Simulation summary

Compound & Space group & Method & Theoretical E_gap [eV] \\
\hline
LaSAt & R-3m & DFT-HSE06 & 3.11 \\
tetragonal LaCrN2H & No. 123 & DFT-HSE06 & 0.00 \\